ZnCd4SeS4 [Cm, no. 8], +1.2% uniaxial strain along [010]
functional: HSE06@PBE
calculated lowest direct band-gap energy E_dir: 1.981 eV

PtSnS4, two-dimensional crystal, +0.5% biaxial strain in its plane
functional: DFT (PBE)
calculated E_gap: 1.26 eV

MoN (molybdenum mononitride) [P6_3/mmc, no. 194], +3.6% shear strain between [1-100] and [0001]
functional: DFT (PBE)
DOS within ~0.2 eV of EF: 0.403 states/eV per atom
elastic strain energy: 8.860 meV atom⁻¹
σ_shear: 7.719 GPa

InBCO, sheet
functional: DFT (PBE)
remark: doubtful
E_vac − E_CBM: 6.88 eV

CuCoAl2 [P4/mmm, no. 123], +0.8% uniaxial strain along [110]
functional: DFT (PBEsol)
remark: without LO-TO splitting
ω_max(Γ): 366 cm^-1

ordered Sn0.5Ge0.5O2 [Pmn2_1, no. 31], +1.5% uniaxial strain along [100]
functional: DFT (PBE)
longest Sn–X distance (X = first-shell neighbor): 2.095 angstrom
average strain perpendicular to the loading direction: -0.516 %

α-quartz silica [P3_221, no. 154], -1% biaxial strain in the (0001) plane
functional: DFT (LDA)
calculated E_gap: 5.83 eV
experimental value: unstrained SiO2 (quartz, P3121): band gap = 9.0 eV (approximate)

Ru4YLaSb4 [C2/m, no. 12], -0.75% uniaxial strain along [001]
functional: MACE-MPA-0 (machine-learned potential)
elastic strain energy: 0.374 meV atom⁻¹
stress along the uniaxial loading direction (positive for tension): -0.731 GPa

Zn3SSe2 [P3m1, no. 156], +1% uniaxial strain along [1-100], other dimensions held
functional: DFT (PBEsol)
remark: doubtful
static k value: 10.1

ordered Hf0.6Zr0.4N [R-3m, no. 166]
functional: PET-MAD-S 1.6 (machine-learned potential)
cell volume per atom: 11.8 Å³ per atom

Zn2Li [P6/mmm, no. 191]
functional: PBE+D3(BJ)
lowest ω_opt(Γ) (< 0 if imaginary): -53.74 cm^-1

SnHfSe4 [P-4m2, no. 115], at 1 GPa
functional: PET-OMat-S (machine-learned potential)
cell volume per atom: 25.2 Å³ per atom

SnTiSe4, two-dimensional crystal
functional: DFT (PBE)
DOS within ~0.2 eV of EF: 0.201 states/eV per atom

GePbCSn [P3m1]
functional: DFT (PBE)
a-axis lattice constant: 3.660 angstrom
c-axis length: 16.24 angstrom
ρ: 7.234 g cm⁻³
⟨dNN⟩: 2.465 angstrom

MnFeCo4Ni2 [P3m1], +2% biaxial strain in the (0001) plane
functional: PET-OMat-S (machine-learned potential)
cell volume per atom: 11.2 Å³ per atom

SrSbSe2F [P4/nmm, no. 129], +2.4% biaxial strain in the (001) plane
functional: PBE+D3(BJ)
elastic strain energy: 9.093 meV atom⁻¹
average in-plane normal stress (+ tensile, − compressive): 2.495 GPa